According to harmonic transition-state theory on RPBE//rev-vdW-DF2, the dissociation of adsorbed CH3CH2CH2C into adsorbed CH3CH2CHC and H on Ru(10-11) has a base-10 logarithm of the forward reaction rate constant in s⁻¹ at 200 °C of 8.4, a base-10 logarithm of the forward reaction rate constant in s⁻¹ at 300 °C of 9.3, a base-10 logarithm of the forward reaction rate constant in s⁻¹ at 400 °C of 9.9 and a log10 of the reverse reaction rate per site in s⁻¹ at unit coverages and 300 °C of 8.2. At the harmonic transition-state theory on RPBE//rev-vdW-DF2 level, the reaction Mo(OH)Cl4* → MoOCl4* + H* on Mo(111) (remark: only an estimate, as no saddle converged; a reactant or product has no intact minimum; further bonds break past the saddle) shows a base-10 logarithm of the forward reaction rate constant in s⁻¹ at 200 °C of 0.5, a base-10 logarithm of the forward reaction rate constant in s⁻¹ at 300 °C of 2.6 and a base-10 logarithm of the forward reaction rate constant in s⁻¹ at 400 °C of 4.1. At the harmonic transition-state theory on RPBE//rev-vdW-DF2 level, the reaction Rh(MeCp)* → Rh(cyclo[C(CH2)CHCHCHCH])* + H* on Rh(111) shows a base-10 logarithm of the forward reaction rate constant in s⁻¹ at 200 °C of 1.1, a base-10 logarithm of the forward reaction rate constant in s⁻¹ at 300 °C of 3.1, a base-10 logarithm of the forward reaction rate constant in s⁻¹ at 400 °C of 4.5 and a log10 of the reverse reaction rate per site in s⁻¹ at unit coverages and 300 °C of 8.6.